Computed values

orthorhombic VTa [Cmmm, orthorhombic], lattice fixed to that of VMo; WC; density of states within about 0.2 eV of the Fermi level: 1.493 states/eV per atom; mean Fermi velocity: 4.452 10⁵ m/s